A Cd_Na center in MgNaSb (P4/nmm, #129) (25% Cd) was studied in DFT-HSE06, where its computed HOMO-LUMO energy gap ΔE_HL equals 0.000 eV.
Within DFT-PBEsol, a Gd_Ru⁰ center in GdO₆RuSr₂ (P2₁/c, #14) (40-atom cell) (remark: not the ground state) is found to have a total spin moment m_s of the cell of 42 Bohr magnetons and a maximum atom-resolved spin moment of 6.782 Bohr magnetons.
A Ga_As⁰ center (site 3 of 5) in As₅Ga₄In₂Sb (Pm, #6) (48-atom cell, from the pure elements) was studied in DFT-PBEsol (remark: doubtful), where its E_form equals 1.48 eV.
Within SG4, the (101̄0) face of Co₃IrNb₂ (P6₃/mmc, #194) (4.1 Å film) is found to have an E_vac − E_F of 3.97 eV.
The (001) face of Al₃Nb₂Ru₆Ti (Immm, #71) (6.5 Å film) was studied in DFT-PBEsol (remark: doubtful), where its D(E) averaged from about 0.2 eV below to about 0.2 eV above E_F equals 0.683 states/eV per atom.
Within r2SCAN+rVV10+SOC, Sr2Au3ZnGa4 (P-4m2) is found to have a D(E) averaged from about 0.4 eV below to about 0.4 eV above E_F of 0.423 states/eV per atom.
Ca3Pt4Ga4 (I-42m) was studied in vdW-DF3-opt2, where its D(E) averaged from about 0.4 eV below to about 0.4 eV above E_F equals 0.338 states/eV per atom.
A neutral S-on-Hf antisite in HfZrS3Te (P-3m1) (36-atom cell, from the pure elements) was studied in MACE-MPA-0 (machine-learned potential) (remark: doubtful: it includes the strain energy of another functional's geometry), where its E_form equals 6.68 eV.
The (100) face of AuInSr (Pnma, #62) (15.3 Å film) was studied in HSE12s (remark: doubtful: it includes the strain energy of another functional's geometry), where its specific surface energy equals 0.82 J/m2.
BaNiSn (P213) was studied in optB86b-vdW, where its D(E) averaged from about 0.4 eV below to about 0.4 eV above E_F equals 0.458 states/eV per atom.
Within DFT-r2SCAN, a Na_Ca center in a sheet of CaO₆S₂ (1 in 4) is found to have a total spin moment m_s of the cell of 1 Bohr magnetons and a maximum atom-resolved spin moment of 0.040 Bohr magnetons.
Within PBEsol+SOC, Fe₂Mo (P6₃/mmc, #194) (remark: doubtful) is found to have a D(E) averaged from about 0.4 eV below to about 0.4 eV above E_F of 1.234 states/eV per atom, a maximum atom-resolved spin moment of 1.002 Bohr magnetons and a maximum on-site orbital magnetic moment (absolute value) of 0.047 Bohr magnetons.
Within DFT-PBEsol, a Ti_Zr⁰ center (site 2 of 2) in a sheet of PdTe₈TiZr₂ (36-atom cell, from the pure elements) is found to have an E_form of 0.57 eV.
Within DFT-HSE06, a N_B⁰ center in As₂BGa₃N₂ (Cm, #8) (32-atom cell) is found to have a D(E) averaged from about 0.4 eV below to about 0.4 eV above E_F of 0.054 states/eV per atom.
A V_Si⁰ center in GeLa₂Ni₂Si (P6̄m2, #187) (24-atom cell, from the pure elements) was studied in r2SCAN+rVV10 (remark: doubtful: it includes the strain energy of another functional's geometry), where its E_form equals 2.75 eV.
A film, in (100) orientation, of ordered Hg₀.₅Zn₀.₅S (about 10 Å thick (on the ordered crystal's own axes), with Se for the outermost S) was studied in DFT-HSE06, where its computed electronic band gap equals 2.24 eV.
Within DFT-r2SCAN, Mo₆TaV (P4/mmm, #123) is found to have a lattice constant a of 4.448 angstrom and a lattice constant c of 6.295 angstrom.
Within r2SCAN+SOC, a Nb_Ta⁰ center in Nb₅Ta₂ (C2/m, #12) (28-atom cell, Nb-rich) (remark: doubtful: it includes the strain energy of another functional's geometry) is found to have an E_form of -0.01 eV.
Within WC, the (100) surface of NaLi2CrO4 (I-42m) (5.0 Å film) is found to have an ionisation energy of 3.67 eV.
Within PET-MAD-S 1.6 (machine-learned potential), Mo₄Rh₅Zn (P4/mmm, #123) is found to have a bulk modulus B_0 of 220 GPa.
A Ge_Bi center in BiC₂Sc₄ (R3̄m, #166) (1 in 4) was studied in DFT-r2SCAN, where its D(E) averaged from about 0.4 eV below to about 0.4 eV above E_F equals 0.517 states/eV per atom.
Within r2SCAN+rVV10, the (110) face of CoCuTi₂ (P4mm, #99) (4.3 Å film) (remark: doubtful: it includes the strain energy of another functional's geometry) is found to have a specific surface energy of 2.19 J/m2.
Within WC, Ca₄MgNbO₆ (C2/m, #12) (remark: doubtful: it includes the strain energy of another functional's geometry) is found to have a formation enthalpy of -2.72 eV per atom.
Pd2CuAl (Pmmm) was studied in mBEEF, where its D(E) averaged from about 0.4 eV below to about 0.4 eV above E_F equals 0.276 states/eV per atom.